Simulation summary

compound	case	functional	remark	energy of the defect at the boundary minus that of the same defect in bulk MoSi$_{2}$ [eV]
diffusion of the pair of substitutional Sn and a vacancy on Si sites along the coincidence interface of tetragonal MoSi2(110) with Ti-terminated TiN(111)	matched at 4:9 surface cells, rotated by 0.1°, TiN strained by 0.9% and 0.6%	RPBE	the same calculation in r2SCAN missed its lab check; an idealized interface; may be too low, as the bulk's cell is small	-1.60